cubic C (carbon) (Fd3̄m), tungsten at a substitutional site, charge state +2, off-center W, free-carrier scattering neglected / HSE06 (partly with r2SCAN force constants) + T-matrix and Boltzmann transport (remark: the same calculation in r2SCAN missed its lab check on dopants that give free carriers; from a small supercell, whose images affect the defect strongly) / lattice thermal conductivity κL (300 K, 1e17 defects/cm³): 2550 W m-1 K-1 / lattice thermal conductivity (LTC) with 1 × 10^18 defects/cm^3 at T = 300 K: 2260 W m-1 K-1 / κph (T = 300 K, n_def = 1 × 10¹⁹ cm⁻³): 1300 W m-1 K-1 / 300 K lattice thermal conductivity at a defect density of 1E20 cm-3: 353 W m-1 K-1
ZnO (zinc monoxide), potassium dopant on a zinc site, charge state -1, free-carrier scattering neglected, defect concentration 1 × 10²⁰ cm⁻³, directionally averaged / PBEsol (partly with r2SCAN force constants) + T-matrix and Boltzmann transport (remark: the same calculation in r2SCAN missed its lab check on dopants that give free carriers; the defect's scattering is probably a little low) / kL (T = 300 K, boundary scattering length 20 nm): 8.60 W m-1 K-1 / kL (T = 300 K, boundary scattering length 100 nm): 14.9 W m-1 K-1 / kL (T = 300 K, boundary scattering length 1000 nm): 22.0 W m-1 K-1
3C-carborundum, gallium dopant on a carbon site, 1 × 10^20 defects per cm^3, each with charge +1 and 2 unpaired electrons, no phonon scattering by free carriers / HSE06 (partly with r2SCAN force constants) + T-matrix and Boltzmann transport (remark: the same calculation in r2SCAN missed its lab check on dopants that give free carriers; the defect's scattering is probably a little low; leaves out scattering by the defect's spin or reorientation; may not be converged in the phonon mesh; rough, as its electronic state depends on the k-points) / kL (T = 300 K, boundary scattering length 20 nm): 26.8 W m-1 K-1 / kL (T = 300 K, boundary scattering length 100 nm): 51.7 W m-1 K-1 / kL (T = 300 K, boundary scattering length 1000 nm): 77.9 W m-1 K-1
bixbyite In2O3 (Ia-3), interstitial Si, charge +4, no free-carrier scattering / PBEsol (partly with r2SCAN force constants) + T-matrix and Boltzmann transport (remark: the same calculation in r2SCAN missed its lab check on dopants that give free carriers; the defect's scattering is probably a little low) / lattice thermal conductivity κL (300 K, 1e17 defects/cm³): 12.8 W m-1 K-1 / lattice thermal conductivity (LTC) with 1 × 10^18 defects/cm^3 at T = 300 K: 12.7 W m-1 K-1 / κph (T = 300 K, n_def = 1 × 10¹⁹ cm⁻³): 11.8 W m-1 K-1 / 300 K lattice thermal conductivity at a defect density of 1E20 cm-3: 8.04 W m-1 K-1
zinc-blende GeSi, nitrogen at an interstitial site, modeled as ordered, q = +1 defects at 1E20/cm³, no phonon scattering by electrons or holes / HSE06 (partly with r2SCAN force constants) + T-matrix and Boltzmann transport (remark: the same calculation in r2SCAN missed its lab check on dopants that give free carriers; rough, as its electronic state depends on the k-points; the real, disordered material conducts heat much less well) / lattice thermal conductivity at 300 K with defect scattering from force-constant changes only (defect mass neglected): 43.3 W m-1 K-1
Si (elemental silicon), tantalum at an interstitial site, defect charge +2, spin moment 3 μB, phonon-electron scattering not included / PBEsol (partly with r2SCAN force constants) + T-matrix and Boltzmann transport (remark: the same calculation in r2SCAN missed its lab check on dopants that give free carriers; leaves out scattering by the defect's spin or reorientation; rough, as it's largely extrapolated to long waves) / lattice thermal conductivity κL (300 K, 1e21 defects/cm³): 12.5 W m-1 K-1
rhombohedral ZnInGaO₄ (IGZO) (R3m), cobalt dopant on an indium site, ordered model, q = +1, 1 unpaired electron(s), no phonon–free-carrier scattering, direction-averaged / r2SCAN + T-matrix and Boltzmann transport (remark: this method missed its lab check on dopants that give free carriers; the defect's scattering is probably a little low; leaves out scattering by the defect's spin or reorientation; the change in the bonds probably reaches beyond the atoms calculated; the real, disordered material conducts heat much less well) / lattice thermal conductivity κL (300 K, 1e17 defects/cm³): 24.0 W m-1 K-1 / lattice thermal conductivity (LTC) with 1 × 10^18 defects/cm^3 at T = 300 K: 23.9 W m-1 K-1 / κph (T = 300 K, n_def = 1 × 10¹⁹ cm⁻³): 23.6 W m-1 K-1 / 300 K lattice thermal conductivity at a defect density of 1E20 cm-3: 21.4 W m-1 K-1 / lattice thermal conductivity κL (300 K, 1e21 defects/cm³): 14.0 W m-1 K-1
AlN (aluminium nitride), cobalt dopant on an aluminum site, charge state +1, 5 unpaired electrons, free-carrier scattering neglected, defect concentration 1 × 10²⁰ cm⁻³, directionally averaged / PBEsol (partly with r2SCAN force constants) + T-matrix and Boltzmann transport (remark: the same calculation in r2SCAN missed its lab check on dopants that give free carriers; leaves out scattering by the defect's spin or reorientation) / lattice thermal conductivity κL at 300 K in the mass-only approximation for defect scattering: 200 W m-1 K-1
wurtzite InN (P63mc), Y on In's site, neutral, 1e20 defects/cm³, averaged over directions / PBEsol (partly with r2SCAN force constants) + T-matrix and Boltzmann transport (remark: the same calculation in r2SCAN missed its lab check; the host's gap nearly or wholly closes in this functional) / kL (T = 300 K, boundary scattering length 20 nm): 11.3 W m-1 K-1 / kL (T = 300 K, boundary scattering length 100 nm): 28.5 W m-1 K-1 / kL (T = 300 K, boundary scattering length 1000 nm): 57.4 W m-1 K-1
rutile tin(IV) oxide (P4₂/mnm), copper dopant on a tin site, charge state -1, 2 unpaired electrons, free-carrier scattering neglected, defect concentration 1 × 10²⁰ cm⁻³, directionally averaged / r2SCAN + T-matrix and Boltzmann transport (remark: this method missed its lab check on dopants that give free carriers; leaves out scattering by the defect's spin or reorientation) / lattice thermal conductivity κL at 300 K in the mass-only approximation for defect scattering: 43.4 W m-1 K-1
β-trisilicon tetranitride, zinc dopant on a silicon site, neutral charge state, spin moment 2 μB, orientationally averaged / r2SCAN + T-matrix and Boltzmann transport (remark: this method missed its lab check; leaves out scattering by the defect's spin or reorientation; may not be converged in the phonon mesh; this method makes the pure crystal's conductivity far too high; the force constants are rough; sensitive to a small gap between the defect's levels) / lattice thermal conductivity κL (300 K, 1e17 defects/cm³): 204 W m-1 K-1 / lattice thermal conductivity (LTC) with 1 × 10^18 defects/cm^3 at T = 300 K: 195 W m-1 K-1 / κph (T = 300 K, n_def = 1 × 10¹⁹ cm⁻³): 148 W m-1 K-1 / 300 K lattice thermal conductivity at a defect density of 1E20 cm-3: 67.2 W m-1 K-1
ZnSe (zinc monoselenide), germanium dopant on a zinc site, electrically neutral, 1x10^20 defects/cc / HSE06 (partly with r2SCAN force constants) + T-matrix and Boltzmann transport (remark: the same calculation in r2SCAN missed its lab check; from a small supercell, whose images affect the defect strongly) / kL (T = 300 K, boundary scattering length 20 nm): 3.35 W m-1 K-1 / kL (T = 300 K, boundary scattering length 100 nm): 5.59 W m-1 K-1 / kL (T = 300 K, boundary scattering length 1000 nm): 7.88 W m-1 K-1
monoclinic gallia, cerium dopant on a gallium site, direction-averaged, octahedral Ga position, defect charge +1, N_defect = 1 x 10^20 cm^-3, carrier scattering of phonons omitted / r2SCAN + T-matrix and Boltzmann transport (remark: this method missed its lab check on dopants that give free carriers; the defect's scattering is probably a little low) / kL (T = 300 K, boundary scattering length 20 nm): 5.11 W m-1 K-1 / kL (T = 300 K, boundary scattering length 100 nm): 7.49 W m-1 K-1 / kL (T = 300 K, boundary scattering length 1000 nm): 10.5 W m-1 K-1
rutile GeO2 (P42/mnm), interstitial Al, charge +3, no free-carrier scattering, 1e20 defects/cm³ / r2SCAN + T-matrix and Boltzmann transport (remark: this method missed its lab check on dopants that give free carriers; the defect's scattering is probably a little low) / 300 K lattice thermal conductivity k⊥c: 24.3 W m-1 K-1 / κph(300 K) along c: 45.1 W m-1 K-1
AlSb (aluminium antimonide), oxygen at an interstitial site, electrically neutral, 1x10^20 defects/cc / PBEsol (partly with r2SCAN force constants) + T-matrix and Boltzmann transport (remark: the same calculation in r2SCAN missed its lab check; from a small supercell, whose images affect the defect strongly; rough, as an atom is too loosely held to be harmonic) / kL (T = 300 K, boundary scattering length 20 nm): 3.92 W m-1 K-1 / kL (T = 300 K, boundary scattering length 100 nm): 7.93 W m-1 K-1 / kL (T = 300 K, boundary scattering length 1000 nm): 14.2 W m-1 K-1
monoclinic hafnium dioxide (P2₁/c), fluorine at an interstitial site, q = -1, without phonon-carrier scattering, orientational average / HSE06 (partly with r2SCAN force constants) + T-matrix and Boltzmann transport (remark: the same calculation in r2SCAN missed its lab check on dopants that give free carriers; the defect's scattering is probably a little low; the host's anharmonic force constants fit less well than usual) / lattice thermal conductivity κL (300 K, 1e17 defects/cm³): 13.1 W m-1 K-1 / lattice thermal conductivity (LTC) with 1 × 10^18 defects/cm^3 at T = 300 K: 13.0 W m-1 K-1 / κph (T = 300 K, n_def = 1 × 10¹⁹ cm⁻³): 12.7 W m-1 K-1 / 300 K lattice thermal conductivity at a defect density of 1E20 cm-3: 10.6 W m-1 K-1 / lattice thermal conductivity κL (300 K, 1e21 defects/cm³): 5.77 W m-1 K-1
ZnTe (zinc telluride), boron dopant on a zinc site, +1 charge state, 1 × 10²⁰ defects per cm³, excluding phonon scattering by free carriers / r2SCAN + T-matrix and Boltzmann transport (remark: this method missed its lab check on dopants that give free carriers; the defect's scattering is probably a little low) / kL (T = 300 K, boundary scattering length 20 nm): 2.54 W m-1 K-1 / kL (T = 300 K, boundary scattering length 100 nm): 5.11 W m-1 K-1 / kL (T = 300 K, boundary scattering length 1000 nm): 9.97 W m-1 K-1
wurtzite GaN (P63mc), Bi on Ga's site, charge +2, no free-carrier scattering, 1e20 defects/cm³, averaged over directions / PBEsol (partly with r2SCAN force constants) + T-matrix and Boltzmann transport (remark: the same calculation in r2SCAN missed its lab check on dopants that give free carriers; the defect's scattering is probably a little low; from a small supercell, whose images affect the defect strongly) / kL (T = 300 K, boundary scattering length 20 nm): 15.2 W m-1 K-1 / kL (T = 300 K, boundary scattering length 100 nm): 31.0 W m-1 K-1 / kL (T = 300 K, boundary scattering length 1000 nm): 51.5 W m-1 K-1